[HSE06] tetragonal perovskite BaTiO3, vanadium-for-Ba substitution (remark: the perfect host is probably unstable at 0 K): nearest-neighbour V–O distance, charge state +3 = 1.54 Å, displacement of V from the lattice site in charge state +3 = 1.25 Å, nearest-neighbour V–O distance, charge state +1 = 1.94 Å, displacement of V from the lattice site in charge state +1 = 1.11 Å, nearest-neighbour V–O distance, charge state 0 = 2.00 Å, displacement of V from the lattice site in charge state 0 = 0.90 Å